rVV10 gives platinum replacing vanadium (Pt_V) in VTe₂ (space group #164) (1 in 9) a substitution energy of -0.36 eV. PET-OMat-S (machine-learned potential) gives Hg₈N₄I₃Cl (space group #164) an E_f of 0.19 eV/atom. HSEsol predicts that AlBSb2 (space group I-42d) has a me* of 0.35 m₀. WC predicts that CaZnSi₂N₄ (space group #82) has a me* of 0.33 m₀. r2SCAN meta-GGA predicts that a (001) slab of Rh₅CuAl₆ (space group #71) (6.4 Å film) (remark: doubtful) has an average DOS within approximately ±0.2 eV of the Fermi level of 0.308 states/eV per atom. HSE12s predicts that the (10-10) surface of Au5Al (space group P-62m) (8.6 Å film) has a theoretical bandgap of 0.00 eV. DFT-LDA gives FePt₂ (space group #141) an average DOS within approximately ±0.4 eV of the Fermi level of 0.907 states/eV per atom, an electron spin polarization in an energy window around EF of -29.35 % and a maximum spin magnetic moment on a single atom of 2.931 Bohr magnetons. DFT (PBEsol) gives a neutral missing titanium atom (V_Ti) (site 2 of 3) in Ti₇MoC₄ (space group #160) (24-atom cell) an average DOS within approximately ±0.4 eV of the Fermi level of 0.587 states/eV per atom. r2SCAN meta-GGA gives a (010) slab of RuPSe (space group #14) (11.8 Å film) a ⟨dNN⟩ of 2.340 Å, a separation of the film's two opposite outermost atomic planes of 10.51 Å and a smallest interatomic separation of 2.269 Å. r2SCAN meta-GGA predicts that a neutral Sr interstitial in SrZn3Ga9 (space group P-1) (26-atom cell, from the pure elements) (remark: doubtful: it includes the strain energy of another functional's geometry) has a formation energy E_f of -0.08 eV. DFT-LDA predicts that a neutral missing aluminum atom (V_Al) (next to 4 P) in Ga₃Al₃P₄As₂ (space group #115) (24-atom cell, from the pure elements) (remark: doubtful: it includes the strain energy of another functional's geometry) has a formation energy E_f of 5.04 eV. r2SCAN+D3(BJ)-ATM gives Cl substituting for S (site 5 of 7) in TaW3S7Se (space group Pm) (1 in 28) an average DOS within approximately ±0.4 eV of the Fermi level of 0.190 states/eV per atom. PBEsol+DMFT gives Zn substituting for Ga (site 1 of 2) in MnGa2S2Se2 (space group C2) (1 in 10) a max. long-lived d moment (PM state) of 4.760 Bohr magnetons and a max. instantaneous d moment of 4.786 Bohr magnetons. DFT (PBEsol) gives Y6AsSb5 (space group C2/m) an E_f of -1.26 eV/atom. r2SCAN+D3(BJ)+SOC predicts that a two-dimensional crystal of InBiS (space group #12) (2 layers) has an energy of cleavage of 0.37 J/m^2. r2SCAN+D3(BJ)-ATM gives a (100) slab of In₃NSb₂ (space group #119) (8.4 Å film) an E_vac − EF of 4.38 eV. r2SCAN+D3(BJ) predicts that Bi₂SSeI₂ (space group #6) has a me* of 0.28 m₀. sX-LDA gives a (010) slab of Cs₂SnHg₂Te₄ (space group #12) (9.4 Å film) a VBM depth below vacuum of 4.17 eV. r2SCAN+D3(BJ)-ATM predicts that the (001) surface of VSiO3 (space group C2/c) (7.4 Å film) (remark: not the ground state; doubtful: it includes the strain energy of another functional's geometry) has a surface energy per unit area of 1.56 J/m^2. DFT (PBEsol) predicts that a neutral missing iridium atom (V_Ir) in NbRuIr₂ (space group #123) (32-atom cell, from the pure elements) has a formation energy E_f of 3.59 eV. DFT (PBEsol) gives neutral interstitial strontium (Srᵢ) in SrRuCoO₆ (space group #149) (27-atom cell) a total magnetization of the cell of 3 Bohr magnetons and a maximum spin magnetic moment on a single atom of 0.996 Bohr magnetons. r2SCAN meta-GGA gives a neutral missing lanthanum atom (V_La) in MgCu4Sn-type MgLaNi₄ (24-atom cell) an average DOS within approximately ±0.4 eV of the Fermi level of 0.939 states/eV per atom. r2SCAN meta-GGA predicts that a (101)-oriented film of TaRu₅Si₄ (about 9 Å thick (on the ordered crystal's own axes), with Mo for the outermost Ru) has an E_vac − EF of 4.59 eV. vdW-DF2 predicts that a (100) slab of CdHg₂Zn₂Se₅ (space group #44) (6.2 Å film) has a conduction band minimum below the vacuum level of 4.26 eV. AM05 gives Ti2Ge (space group I4/mcm) an average DOS within approximately ±0.4 eV of the Fermi level of 0.694 states/eV per atom. SevenNet-l3i5 (machine-learned potential) gives a (010) slab of Y₃Si (space group #62) (13.6 Å film) a surface energy per unit area of 0.69 J/m^2. r2SCAN meta-GGA predicts that Rb₂AuBr₄ (space group #123) has an elastic stiffness constant C33 of 19.24 GPa, an elastic stiffness constant C44 of 7.12 GPa, a νH of 0.259, a longitudinal wave velocity of the polycrystalline aggregate of 2.159 km s⁻¹, an isotropic aggregate VS of 1.231 km s⁻¹ and an elastic Debye temperature θD of 121.3 K. PBEsol+DMFT gives Rh₄Co (space group #139) a max. long-lived d moment (PM state) of 0.929 Bohr magnetons, a max. instantaneous d moment of 1.732 Bohr magnetons and a quasi-particle mass in units of the bare band mass of 1.703. PET-OMat-S (machine-learned potential) predicts that silicon replacing phosphorus (Si_P) in In₄NPAs₂ (space group #25) (1 in 4) has a substitution energy of 1.50 eV. r2SCAN+rVV10 gives NiGeP3 (space group Cc) an average DOS within approximately ±0.4 eV of the Fermi level of 0.296 states/eV per atom. r2SCAN-L gives a neutral missing zirconium atom (V_Zr) (site 1 of 3) in Zr₅TaZn₄ (space group #123) (40-atom cell, from the pure elements) (remark: doubtful: it includes the strain energy of another functional's geometry) a formation energy E_f of 2.04 eV. MACE-MPA-0 (machine-learned potential) gives CsInBr3 (space group R-3) a bulk elastic modulus of 14 GPa.